Simulation summary

Within r2SCAN+rVV10 with HSE06 band edges, the Fm-3m HgF<sub>2</sub> (110)/C2/m Al<sub>2</sub>O<sub>3</sub> (100) heterojunction is found to have a valence band offset (HgF<sub>2</sub> relative to Al<sub>2</sub>O<sub>3</sub>) of -0.92 eV and a conduction band offset (HgF<sub>2</sub> relative to Al<sub>2</sub>O<sub>3</sub>) of -5.07 eV.

Within r2SCAN+rVV10 with HSE06 band edges, the Fd-3m La<sub>2</sub>Hf<sub>2</sub>O<sub>7</sub> (110)/Pm-3m PbTiO<sub>3</sub> (110) heterojunction is found to have a valence band offset (La<sub>2</sub>Hf<sub>2</sub>O<sub>7</sub> relative to PbTiO<sub>3</sub>) of -0.68 eV and a conduction band offset (La<sub>2</sub>Hf<sub>2</sub>O<sub>7</sub> relative to PbTiO<sub>3</sub>) of 2.52 eV.

Within r2SCAN+rVV10 with HSE06 band edges, P-4m2 Si3Ge(210) [diamond structure (310)] on P4mm PbTiO3(100) is found to have a valence band offset (Si<sub>3</sub>Ge relative to PbTiO<sub>3</sub>) of 2.33 eV and a conduction band offset (Si<sub>3</sub>Ge relative to PbTiO<sub>3</sub>) of 0.29 eV.

the P-3m1 SrZn<sub>2</sub>As<sub>2</sub> (10-11)/P-62m SrAs (10-10) heterojunction was studied in r2SCAN+rVV10 with HSE06 band edges, where its valence band offset (SrZn<sub>2</sub>As<sub>2</sub> relative to SrAs) equals -0.04 eV and its conduction band offset (SrZn<sub>2</sub>As<sub>2</sub> relative to SrAs) equals 0.47 eV.